[AM05] Ba8Bi4FN [C2/m, no. 12]: electron effective mass = 0.11 m₀
[rev-vdW-DF2] alpha-stannous selenide [Pnma, no. 62], +0.75% axial strain in the [010] direction: electron effective mass = 0.15 m₀
[DFT (PBE)] CdTe2Zn [P3m1, no. 156]: electron effective mass = 0.06 m₀
[DFT (PBEsol)] N2OTi2 [Cmc21, no. 36], -1% axial strain in the [100] direction (remark: doubtful: the k-points may have missed a band edge, or a crossing of bands): electron effective mass = 0.91 m₀
[DFT (PBEsol)] KLaO6Sn2 [I-42m, no. 121]: electron effective mass = 0.32 m₀
[optB86b-vdW] PtS2Se2Ti [Pm, no. 6] (remark: doubtful): electron effective mass = 0.54 m₀
[GLLB-SC] zinc-blende AlAs [F-43m], +1.6% biaxial strain in the (110) plane (remark: doubtful): electron effective mass = 0.33 m₀; vs experiment: unstrained AlAs (zincblende, F-43m): electron mass 0.35 m_e (300 K)
[PBE+D3(BJ)] HfS4Zr [P-3m1, no. 164], (0001) biaxial strain, ε = -2.4%: electron effective mass = 0.48 m₀
[DFT (PBEsol)] Ti3GeO8 [Cm] (remark: doubtful): electron effective mass = 0.85 m₀
[DFT (r2SCAN)] O10Ta3V [Amm2, no. 38], under biaxial strain of +1.6% in the (001) plane, other dimensions fixed (remark: doubtful): electron effective mass = 1.46 m₀
[GFN1-xTB (tight binding)] W2Se3S, sheet, +2.4% biaxial strain in its plane: electron effective mass = 0.41 m₀
[DFT (PBEsol)] BaK2S2 [P-3m1, no. 164], +0.5% axial strain in the [11-20] direction: electron effective mass = 0.32 m₀
[DFT (PBEsol)] magnesium metaniobate [P42/mnm, no. 136], (001) biaxial strain, ε = -1% (remark: doubtful: the k-points may have missed a band edge, or a crossing of bands): electron effective mass = 1.20 m₀
[PBE+U] ScBi2FeO6 [R3], +2% biaxial strain in the (0001) plane (remark: doubtful): electron effective mass = 4.12 m₀
[DFT (r2SCAN)] CFKO3Sr [P-6m2, no. 187], +4.5% axial strain in the [0001] direction: electron effective mass = 0.62 m₀
[GLLB-SC] arsenopyrite-type RuSSb, -0.75% axial strain in the [010] direction: electron effective mass = 1.64 m₀